Computed values

Q: What does MACE-MPA-0 (machine-learned potential) give for RhPt2Cu4Ni (space group I4/mmm)?
A: The elastic Debye temperature is 315.4 K.

Q: What does GGA-PBEsol give for YScInN3 (space group P4/nmm)?
A: The elastic Debye temperature is 611.3 K.

Q: What does r2SCAN meta-GGA give for ordered Rb₀.₅K₀.₅AgCl₃ (space group P1̄, no. 2)?
A: The elastic Debye temperature is 160.2 K.

Q: What does PET-OMat-S (machine-learned potential) give for cobalt copper indium antimonide (CoCuInSb) (space group Pmn2₁, no. 31)?
A: The elastic Debye temperature is 270.9 K.